First-principles data

1. one Hf atom adsorbed on free-standing monolayer graphene with a pentagon-heptagon grain boundary of tilt angle 21.8°, where it lands: r2SCAN+rVV10 (remark: the spin state depends on the k-mesh) Hirshfeld atomic spin moment, Hf 1.07 μ_B, spin moment of the whole cell (N↑ − N↓) 1.93 μ_B